{"compound": "CaYZnAl", "space_group": "P4mm", "method": "DFT-r2SCAN", "abs(CQ) for Al [MHz]": 3.82, "highest ν_NQR(Al) [MHz]": 1.15}
{"compound": "Zr4ZnAlC2", "space_group": "P-6m2", "method": "DFT-r2SCAN", "abs(CQ) for Al [MHz]": 18.7, "highest ν_NQR(Al) [MHz]": 5.62, "principal EFG component Vzz at the C site [×10²¹ V/m²]": 0.20, "EFG asymmetry (C)": 0.00}
{"compound": "ScAuIn", "space_group": "P63/mmc", "method": "DFT-r2SCAN", "abs(CQ) for In [MHz]": 66.6, "highest ν_NQR(In) [MHz]": 11.1}
{"compound": "Ca2Pd2Bi3", "space_group": "C2/m", "method": "r2SCAN+rVV10", "abs(CQ) for Pd [MHz]": 32.4, "highest ν_NQR(Pd) [MHz]": 8.63}